First-principles data

Compound & Space group & Case & Theory & IP [eV] \\
\hline
α-quartz GeO$_2$(0001) slab & P3$_1$21 & 9.5 Å slab & HSE06 & 9.54 \\
ordered Mg$_{0.5}$Zn$_{0.5}$Se & - & (11-20)-oriented film, ~8 Å thick & revPBE & 5.95 \\